r2SCAN+rVV10 run on P21/c monoclinic ZrO2 with cation-site V (12.5%) and anion-site N (6.25%), stress-free, one quasi-random Zr28V4O60N4 cell finished: average bond length l_av of Zr = 2.132 Å